First-principles data

tetragonal PtRhScY (space group P4mm), neutral scandium-on-yttrium antisite, 32 atoms/cell
functional: HSE
electronic DOS in a window of about ±0.4 eV centered on the Fermi energy: 0.440 states/eV per atom

tetragonal Zn$_3$Ni$_2$Rh (space group P4/mmm), nickel-site gold, 1/8 substitution
functional: WC
electronic DOS in a window of about ±0.4 eV centered on the Fermi energy: 0.394 states/eV per atom

tetragonal Pd$_9$ZrHf$_2$ (space group P4/mmm), neutral zirconium-on-palladium antisite (site 3 of 4), 24 atoms/cell
functional: r²SCAN
remark: doubtful: the average over energy may be far from the value at the Fermi level itself, and can even change the other way
electronic DOS in a window of about ±0.4 eV centered on the Fermi energy: 0.371 states/eV per atom

cubic In$_2$La$_6$CO (space group Fm$\bar{3}$m)
functional: r2SCAN+rVV10
electronic DOS in a window of about ±0.4 eV centered on the Fermi energy: 0.507 states/eV per atom

rhombohedral Al$_3$Ga$_2$N$_4$P (space group R3m), neutral nitrogen vacancy (site 2 of 4), 30 atoms/cell
functional: HSE
electronic DOS in a window of about ±0.4 eV centered on the Fermi energy: 0.109 states/eV per atom

tetragonal AuIr$_2$Ta$_2$ (space group P4/mbm), tantalum-site titanium, 8.33% Ti-doped
functional: GGA-PBEsol
electronic DOS in a window of about ±0.4 eV centered on the Fermi energy: 0.601 states/eV per atom

hexagonal Ga$_2$Pt$_3$Sr (space group P6/mmm), neutral gallium vacancy, 36 atoms/cell
functional: r2SCAN+SOC
electronic DOS in a window of about ±0.4 eV centered on the Fermi energy: 0.325 states/eV per atom

Mg5Y (space group R32)
functional: optB88-vdW
electronic DOS in a window of about ±0.4 eV centered on the Fermi energy: 0.636 states/eV per atom

monoclinic Pt$_2$SSe$_2$Te (space group Pm)
functional: r2SCAN+D3(BJ)
electronic DOS in a window of about ±0.4 eV centered on the Fermi energy: 0.234 states/eV per atom

hexagonal Ni$_3$N, nickel-site manganese, 1/18 substitution
functional: r²SCAN
electronic DOS in a window of about ±0.4 eV centered on the Fermi energy: 0.631 states/eV per atom
DOS spin polarization near E$_F$: -5.47 %
cell spin magnetic moment: 3.562 μ_B
maximum site-projected spin moment: 3.063 μ_B

cubic PdRuAs (space group F$\bar{4}$3m), neutral interstitial arsenic, 48 atoms/cell
functional: GGA-PBEsol
electronic DOS in a window of about ±0.4 eV centered on the Fermi energy: 0.402 states/eV per atom

Sc2Ag3 (space group I4/mmm)
functional: LDA
electronic DOS in a window of about ±0.4 eV centered on the Fermi energy: 0.684 states/eV per atom

HfNiGe2 (space group P4/nmm)
functional: HSE
electronic DOS in a window of about ±0.4 eV centered on the Fermi energy: 0.433 states/eV per atom

hexagonal Ti$_3$C$_2$As (space group P6$_3$/mmc), carbon-site boron, 1/16 substitution
functional: GGA-PBEsol
electronic DOS in a window of about ±0.4 eV centered on the Fermi energy: 0.429 states/eV per atom

ZrIr2Zn (space group Fm-3m), Pd substituting for Ir, 1 in 16
functional: LDA
electronic DOS in a window of about ±0.4 eV centered on the Fermi energy: 0.330 states/eV per atom

monoclinic CrNb$_2$Ti$_8$Sb$_5$ (space group C2), antimony-site bismuth (next to 2 Nb and 8 Ti), 1/10 substitution
functional: r²SCAN
electronic DOS in a window of about ±0.4 eV centered on the Fermi energy: 0.803 states/eV per atom